DFT results

SiO2 on Si0.75Ge0.25(110) strained to Si, O atom (bonded to 2 Si at 1.61 to 1.62 Å with an angle of 153°; 2.5 Å from the defect's centre; 4.9 Å into the amorphous SiO2 from the other interface) at an O vacancy (charge 0; 5.5 Å into the amorphous SiO2 from the interface) in a stack | HSE06 (remark: one small model of the interface) | ground-state intrinsic atomic orbital charge q_IAO of O: -0.92 e